First-principles data

ZnMn in Pm3̄m
functional: DFT (PBE)
density of states N(E) averaged over approximately E_F ± 0.2 eV: 0.559 states/eV per atom
Fermi velocity averaged over the Fermi surface: 3.140 10⁵ m/s
electron spin polarization in an energy window around E_F: -10.61 %
single-crystal elastic constant C11: 94.71 GPa
single-crystal elastic constant C12: 106.4 GPa
single-crystal elastic constant C44: 105.6 GPa

MoIrO₅ in Amm2, ε_biax = +1.6% in the (001) plane, all other strains zero
functional: r2SCAN meta-GGA
density of states N(E) averaged over approximately E_F ± 0.2 eV: 0.261 states/eV per atom